At the r2SCAN+rVV10 level, polar orthorhombic ZrO$_2$ (space group 29) with a cation-site Ti fraction of 6.25% (film orientation (111), biaxial strain +1%, one Zr$_{30}$Ti$_2$O$_{64}$ SQS, switching path: uniform, via Pbcm, oxygen through the cation planes) shows a volume per cation site at the transition state of 33.40 Å^3 and a calculated energy gap (at the transition state) of 3.5 eV.
At the r2SCAN+rVV10 level, antipolar orthorhombic (Pbca) Hf0.5Zr0.5O2 with Y on 6.25% of the cation sites and compensating vacancies on 1.56% of the O sites (clamped to the polar phase's (111) plane at -3% biaxial strain, in its own lowest orientation, one quasi-random Hf15Zr15Y2O63 cell) shows a cell volume normalised by the number of cation sites of 32.51 Å^3 and a mean of the two in-plane normal stresses (positive in tension) of -12.8 GPa.
According to r2SCAN+rVV10, antipolar orthorhombic (Pbca) HfO2 with Al on 6.25% of the cation sites and Ta on 6.25% of the cation sites (stress-free, one quasi-random Hf28Al2Ta2O64 cell) has a cell volume normalised by the number of cation sites of 32.32 Å^3.
At the r2SCAN+rVV10 level, wurtzite AlN containing 50 at.% yttrium relative to total cations (unstressed, disorder represented by a single Al$_{24}$Y$_{24}$N$_{48}$ quasirandom cell) shows a cell volume normalised by the number of cation sites of 27.46 Å^3, a lattice parameter ratio c/a of 1.465 and an average internal parameter u of 0.4088.
At the r2SCAN+rVV10 level, Zn/Zr co-substituted wurtzite GaN with cation-site fractions of 4.17% Zn and 4.17% Zr (fully relaxed, one Ga$_{44}$Zn$_2$Zr$_2$N$_{48}$ SQS, lowest unconstrained polarization switching pathway found for 48 f.u.) shows a volume per cation site at the transition state of 23.57 Å^3, a c/a ratio at the saddle point of 1.642 and a calculated energy gap (at the transition state) of 2.1 eV.
At the r2SCAN+rVV10 level, the polar Pca2₁ phase of HfO$_2$ with 3.12 cat.% Ba and compensating vacancies on 1.56% of O sites (ε = +1% (biaxial), (111) film, Hf$_{31}$BaO$_{63}$ SQS supercell, uniform P reversal along the tetragonal-mediated path) (remark: the tetragonal structure is distorted) shows a volume per cation site at the transition state of 33.68 Å^3 and a calculated energy gap (at the transition state) of 4.7 eV.
At the r2SCAN+rVV10 level, polar orthorhombic (Pca21) HfO2 with Mo on 6.25% of the cation sites and compensating vacancies on 3.12% of the cation sites (stress-free, one quasi-random Hf29Mo2O64 cell, uniform polarization reversal with oxygen crossing the cation planes, through Pbcm) shows a volume per cation site at the transition state of 32.25 Å^3 and a calculated energy gap (at the transition state) of 1.9 eV.
According to r2SCAN+rVV10, polar orthorhombic (Pca21) ZrO2 with La on 6.25% of the cation sites and compensating vacancies on 1.56% of the O sites, with the dopants filling adjacent cation planes in turn, normal to the polar phase's b axis (stress-free, Zr30La2O63 cell) has a cell volume normalised by the number of cation sites of 34.55 Å^3 and an average polar anion displacement relative to the fluorite structure of 0.275 Å.
According to r2SCAN+rVV10, antipolar orthorhombic (Pbca) Hf0.5Zr0.5O2 with Mg on 3.12% of the cation sites and compensating vacancies on 1.56% of the O sites (clamped to the polar phase's (001) plane at -2% biaxial strain, in its own lowest orientation, one quasi-random Zr16Hf15MgO63 cell) has a cell volume normalised by the number of cation sites of 33.25 Å^3 and a mean of the two in-plane normal stresses (positive in tension) of -0.3 GPa.
According to r2SCAN+rVV10, Y-doped wurtzite ZnO with Y on 8.33% of cation sites and charge-compensating vacancies on 4.17% of cation sites (unstressed, disorder represented by a single Zn$_{42}$Y$_4$O$_{48}$ quasirandom cell) has a cell volume normalised by the number of cation sites of 23.67 Å^3, a lattice parameter ratio c/a of 1.619 and an average internal parameter u of 0.3765.
According to r2SCAN+rVV10, Sr-doped m-HfO$_2$ (P21/c), 6.25 cat% Sr, with 3.12% compensating O vacancies (ε$_{xx}$ = ε$_{yy}$ = 0% referred to the polar phase's (111) plane, this phase's own lowest-energy orientation, one SQS realization, Hf$_{30}$Sr$_2$O$_{62}$) (remark: the monoclinic phase is strongly distorted) has a cell volume normalised by the number of cation sites of 35.28 Å^3 and a mean of the two in-plane normal stresses (positive in tension) of 2.8 GPa.
According to r2SCAN+rVV10, the polar Pca2₁ phase of ZrO$_2$ with 12.5 cat.% Gd and compensating vacancies on 3.12% of O sites ((111) film, 0% epitaxial strain, one Zr$_{28}$Gd$_4$O$_{62}$ SQS supercell) (remark: a more distorted form of the stress-free polar phase is lower) has a cell volume normalised by the number of cation sites of 35.00 Å^3, an average polar anion displacement relative to the fluorite structure of 0.238 Å and a mean of the two in-plane normal stresses (positive in tension) of 0.6 GPa.
According to r2SCAN+rVV10, Zr-doped wurtzite GaN with Zr on 12.5% of cation sites and charge-compensating vacancies on 4.17% of cation sites (cell relaxed to zero stress, single Ga$_{40}$Zr$_6$N$_{48}$ SQS, all units switched together via the layered hexagonal phase) has a volume per cation site at the transition state of 22.95 Å^3, a c/a ratio at the saddle point of 1.402 and a calculated energy gap (at the transition state) of 1.9 eV.
At the r2SCAN+rVV10 level, Al-doped antipolar orthorhombic Pbca Hf$_{0.5}$Zr$_{0.5}$O$_2$ with 6.25% Al on the cation sites and 1.56% charge-compensating O vacancies on the O sites (ε$_{xx}$ = ε$_{yy}$ = +2% referred to the polar phase's (001) plane, this phase's own lowest-energy orientation, one SQS realization, Hf$_{15}$Zr$_{15}$Al$_2$O$_{63}$) shows a cell volume normalised by the number of cation sites of 33.64 Å^3 and a mean of the two in-plane normal stresses (positive in tension) of 7.5 GPa.
According to r2SCAN+rVV10, antipolar orthorhombic (Pbca) Hf0.5Zr0.5O2 with Ce on 6.25% of the cation sites (clamped to the polar phase's (111) plane at +1% biaxial strain, in its own lowest orientation, one quasi-random Hf15Zr15Ce2O64 cell) has a cell volume normalised by the number of cation sites of 34.20 Å^3 and a mean of the two in-plane normal stresses (positive in tension) of 4.4 GPa.
According to r2SCAN+rVV10, Mg/Ti co-substituted wurtzite GaN with cation-site fractions of 8.33% Mg and 8.33% Ti (fully relaxed, one Ga$_{40}$Mg$_4$Ti$_4$N$_{48}$ SQS, lowest unconstrained polarization switching pathway found for 48 f.u.) has a volume per cation site at the transition state of 23.50 Å^3, a c/a ratio at the saddle point of 1.627 and a calculated energy gap (at the transition state) of 2.1 eV.
According to r2SCAN+rVV10, polar orthorhombic (Pca21) HfO$_2$ with In on 12.5% of the cation sites and Nb on 12.5% of the cation sites (fully relaxed, one Hf$_{24}$In$_4$Nb$_4$O$_{64}$ SQS, lowest unconstrained polarization switching pathway found for 32 f.u.) (remark: the saddle is unconfirmed) has a volume per cation site at the transition state of 34.96 Å^3 and a calculated energy gap (at the transition state) of 3.8 eV.
At the r2SCAN+rVV10 level, oxygen-deficient tetragonal ZrO$_2$ (P42/nmc), 3.12% of O sites vacant with no charge compensation (sharing the in-plane lattice of the polar phase's (111) film at -2% biaxial strain, in the orientation where its own energy is lowest, Zr$_{32}$O$_{62}$ computational cell) shows a cell volume normalised by the number of cation sites of 33.36 Å^3 and a mean of the two in-plane normal stresses (positive in tension) of -2.4 GPa.
According to r2SCAN+rVV10, the polar Pca2₁ phase of ZrO$_2$ with 6.25 cat.% Gd and compensating vacancies on 1.56% of O sites (film orientation (111), biaxial strain +1%, one Zr$_{30}$Gd$_2$O$_{63}$ SQS, switching path: uniform, via Pbcm, oxygen through the cation planes) (remark: 4f levels left out) has a volume per cation site at the transition state of 34.19 Å^3 and a calculated energy gap (at the transition state) of 3.5 eV.
At the r2SCAN+rVV10 level, AlN in the NaCl (B1) structure with 18.8% germanium on the metal sites and compensating metal vacancies on 6.25% of them (unstressed, disorder represented by a single Al$_{36}$Ge$_9$N$_{48}$ quasirandom cell) shows a cell volume normalised by the number of cation sites of 16.75 Å^3.
At the r2SCAN+rVV10 level, Al-doped antipolar orthorhombic Pbca HfO$_2$ with 6.25% Al on the cation sites and 1.56% charge-compensating O vacancies on the O sites (ε$_{xx}$ = ε$_{yy}$ = -1% referred to the polar phase's (111) plane, this phase's own lowest-energy orientation, one SQS realization, Hf$_{30}$Al$_2$O$_{63}$) shows a cell volume normalised by the number of cation sites of 32.13 Å^3 and a mean of the two in-plane normal stresses (positive in tension) of -3.6 GPa.
At the r2SCAN+rVV10 level, Na-Al co-doped h-BN-like ZnO (16.7% Na, 16.7% Al of cation sites), constrained to be planar (unstressed, disorder represented by a single Zn$_{32}$Na$_8$Al$_8$O$_{48}$ quasirandom cell) shows a cell volume normalised by the number of cation sites of 22.38 Å^3 and a lattice parameter ratio c/a of 1.252.
At the r2SCAN+rVV10 level, wurtzite GaN containing 33.3 at.% scandium relative to total cations (film orientation (0001), +3% biaxial strain, single quasi-random Ga$_{32}$Sc$_{16}$N$_{48}$ supercell, lowest unconstrained path located for switching 48 formula units) shows a volume per cation site at the transition state of 24.97 Å^3, a c/a ratio at the saddle point of 1.469 and a calculated energy gap (at the transition state) of 2.3 eV.
According to r2SCAN+rVV10, polar orthorhombic (Pca21) ZrO2 ((011) film at -3% biaxial strain) has a cell volume normalised by the number of cation sites of 32.84 Å^3, an average polar anion displacement relative to the fluorite structure of 0.305 Å and a mean of the two in-plane normal stresses (positive in tension) of -11.8 GPa.
At the r2SCAN+rVV10 level, Li/V co-substituted wurtzite AlN with cation-site fractions of 12.5% Li and 12.5% V (unstressed, disorder represented by a single Al$_{36}$Li$_6$V$_6$N$_{48}$ quasirandom cell) shows a cell volume normalised by the number of cation sites of 21.13 Å^3, a lattice parameter ratio c/a of 1.575 and an average internal parameter u of 0.3911.
According to r2SCAN+rVV10, Al,Si-codoped polar orthorhombic (Pca2_1) HfO$_2$ with Al on 6.25% and Si on 3.12% of the cation sites and compensating vacancies on 1.56% of the O sites (unstressed, a single quasi-random Hf$_{29}$Al$_2$SiO$_{63}$ supercell, uniform P reversal in which polar and spacer layers trade places) (remark: the band's highest image may be no saddle) has a volume per cation site at the transition state of 33.68 Å^3 and a calculated energy gap (at the transition state) of 4.3 eV.
At the r2SCAN+rVV10 level, AlN, layered hexagonal, buckling suppressed by constraint, La dopant on 8.33% of cation sites (unstressed, disorder represented by a single Al$_{44}$La$_4$N$_{48}$ quasirandom cell) shows a cell volume normalised by the number of cation sites of 21.25 Å^3 and a lattice parameter ratio c/a of 1.287.
At the r2SCAN+rVV10 level, polar orthorhombic (Pca21) Hf0.5Zr0.5O2 with Co on 9.38% of the cation sites and compensating vacancies on 4.69% of the O sites (stress-free, one quasi-random Zr15Hf14Co3O61 cell) shows a cell volume normalised by the number of cation sites of 33.22 Å^3, an average polar anion displacement relative to the fluorite structure of 0.229 Å and a net spin moment per supercell from a spin-parallel start of 9 μ_B.
At the r2SCAN+rVV10 level, polar orthorhombic ZrO$_2$ (space group 29) with a cation-site Ce fraction of 6.25% (film orientation (111), -3% biaxial strain, single quasi-random Zr$_{30}$Ce$_2$O$_{64}$ supercell, lowest unconstrained path located for switching 32 formula units) shows a volume per cation site at the transition state of 33.61 Å^3 and a calculated energy gap (at the transition state) of 2.5 eV.
At the r2SCAN+rVV10 level, Al,Ga-codoped polar orthorhombic (Pca2_1) Hf$_{0.5}$Zr$_{0.5}$O$_2$ with Al on 3.12% and Ga on 3.12% of the cation sites and compensating vacancies on 1.56% of the O sites (fully relaxed, one Hf$_{15}$Zr$_{15}$AlGaO$_{63}$ SQS, uniform switching through the tetragonal P4_2/nmc structure) (remark: the tetragonal structure is distorted) shows a volume per cation site at the transition state of 33.49 Å^3 and a calculated energy gap (at the transition state) of 4.0 eV.
According to r2SCAN+rVV10, zinc blende Al0.75Sc0.25N with Zn on 2.08% of the cation sites and Si on 2.08% of the cation sites (stress-free, one quasi-random Al34Sc12SiZnN48 cell) has a cell volume normalised by the number of cation sites of 22.62 Å^3.
According to r2SCAN+rVV10, the polar Pca2₁ phase of ZrO$_2$ with 3.12 cat.% Mg and compensating vacancies on 1.56% of O sites ((111) layer under equibiaxial strain of 0%, one Zr$_{31}$MgO$_{63}$ special quasi-random cell, domain-wall-free switching with interchange of spacer and polar sublayers) has a volume per cation site at the transition state of 33.98 Å^3 and a calculated energy gap (at the transition state) of 4.2 eV.